formula  space group  method  remark  result
RbK5O3  P3m1  DFT-r2SCAN  -  theoretical density 2.73 g/cm^3; ΔE vs. competing phases 5 meV atom⁻¹; cohesive energy (E_coh) 2.65 eV/atom
monoclinic CuNiO(SO4)  C2/m  a test of r2SCAN+U's magnetic order (no splitting calculated)  -  mean AM spin splitting at the HSE06 level 0.000 eV
monoclinic KIr(PO4)2  C2/m  r2SCAN linear response  -  spin-wave bandwidth (linear response) 67 meV; θCW (linear response) -232 K; linear-response magnon speed 48.0 km s⁻¹
rhombohedral NaCa2P  R-3m  DFT-HSE06  -  magnetization M 0.0 μB per atom
monoclinic Rb2CdP2O7  P2_1/c  r2SCAN+rVV10  -  calculated smallest valence-to-conduction band separation at the same k-point 4.32 eV
tetragonal iron tetraboride (FeB4)  P4_2/nmc  DFT-PBE  -  ΔHf -0.1 eV/atom
hexagonal PaRh6SbAs3  P-6m2  DFT-r2SCAN  -  ΔHf -0.6 eV/atom
ScFe3N  P4/mmm  DFT-r2SCAN  -  ΔHf -0.6 eV/atom
monoclinic holmium scandate (HoScO3)  Cm  DFT-r2SCAN  4f moments left out  magnetization M 0.0 μB per atom
trigonal KNaSO4  P3m1  DFT-r2SCAN  -  magnetization M 0.0 μB per atom
FeTiN2  R-3m  DFT-r2SCAN  -  bulk modulus K 256 GPa
rhombohedral Co3Ni3Pt2  R-3m  DFT-PBE  -  highest magnetic moment on any atom 1.87 Bohr magnetons; saturation magnetisation μ_0M_s 0.99 T; magnitude of the spin polarisation of the Fermi-level density of states 67 %; FM stabilisation energy against the most favourable competing order 76 meV per magnetic atom
orthorhombic ScTi2CuB5  Cmcm  DFT-r2SCAN  -  magnetization M 0.0 μB per atom
La3Os  Pnma  DFT-r2SCAN  -  magnetization M 0.0 μB per atom
tetragonal KF2  P4/mmm  DFT-PBE  -  volume per atom 18 Å3/atom
tetragonal Mn5RhPd2  I4/mmm  DFT-r2SCAN  -  bulk modulus K 135 GPa